DFT results

cubic spinel zinc gallate, Re_Zn defect, 1 out of 4 by AM05 (remark: doubtful: it includes the strain energy of another functional's geometry) → substitution energy 7.19 eV
spinel CdIn2O4 [Fd-3m], Co substituting for In, 12.5% Co by PBEsol (remark: doubtful) → calculated widest gap near the Fermi level 1.091 eV